DFT results

Formula  System  Functional  Remark  Result
bare TiN(100) slab  WOCl4 adsorbed on a full inhibitor layer of butanethiol (bound by BuSH → C4H9S* + ½ H2; 5.6 per nm²), surface cell area 1.78 nm², p = 10 Pa  transition-state theory on optB88-vdW//r2SCAN+rVV10  not checked against measurements; the adsorbed precursor is ionized, so this holds only at about one per cell; the reference layer relaxed to a lower form; with estimated vibrations  log₁₀ of the equilibrium fractional surface coverage of the undissociated molecule at 400 °C, reactions excluded -7.4
non-crystalline HfO2 with an areal fluorine density of 6.7 atoms nm⁻²  bis(ethylcyclopentadienyl)ruthenium adsorbed on a full inhibitor layer of aniline (bound by aniline → aniline*; 3.3 per nm²), less one molecule per cell,, surface cell area 1.19 nm², p = 10 Pa  transition-state theory on rev-vdW-DF2//r2SCAN+rVV10  not checked against measurements; one patch of a glass that a learned potential made; the slab has a lower form; with estimated vibrations  log₁₀ of the equilibrium fractional surface coverage of the undissociated molecule at 250 °C, reactions excluded -5.8